tetragonal YC2 (space group I4/mmm), -2% uniaxial strain along [001] | PBE | average DOS within approximately ±0.2 eV of the Fermi level: 0.243 states/eV per atom | mean Fermi speed: 9.806 10⁵ m/s | strain energy E_s: 8.744 meV/atom | axial stress under uniaxial loading (tensile positive): -10.63 GPa
TiAgMoAl5 (space group No. 123) | PBE | average DOS within approximately ±0.2 eV of the Fermi level: 0.486 states/eV per atom | spin polarization near the Fermi level: 4.65 % | largest single-site spin moment (m_max): 0.717 μB
TaWNbRu (space group No. 216) | LDA | average DOS within approximately ±0.2 eV of the Fermi level: 0.520 states/eV per atom | mean Fermi speed: 3.323 10⁵ m/s
Ni3Ti2S2 (space group No. 166) | PBE | average DOS within approximately ±0.2 eV of the Fermi level: 0.970 states/eV per atom
NiZn3 (space group No. 123), on the lattice of NiCu3 | PBE | average DOS within approximately ±0.2 eV of the Fermi level: 0.380 states/eV per atom
WSiAs (space group No. 129) | r²SCAN | average DOS within approximately ±0.2 eV of the Fermi level: 0.481 states/eV per atom | Drude plasma energy ħω_p averaged over directions: 4.378 eV | unscreened plasma energy in the basal plane: 4.696 eV | ħω_p,c: 3.661 eV | bulk resistivity × MFP, directional mean: 12.71 10⁻¹⁶ Ω m² | ρλ figure of merit for basal-plane transport: 11.34 10⁻¹⁶ Ω m²
AgAl3 (space group No. 164) | PBE+D3(BJ) | average DOS within approximately ±0.2 eV of the Fermi level: 0.333 states/eV per atom | mean Fermi speed: 10.70 10⁵ m/s
nickeline (NiAs) (space group No. 194), -1% biaxial strain in the (11-20) plane | LDA | average DOS within approximately ±0.2 eV of the Fermi level: 0.565 states/eV per atom | mean Fermi speed: 5.666 10⁵ m/s | strain energy E_s: 1.885 meV/atom | average in-plane stress (tensile positive): -2.320 GPa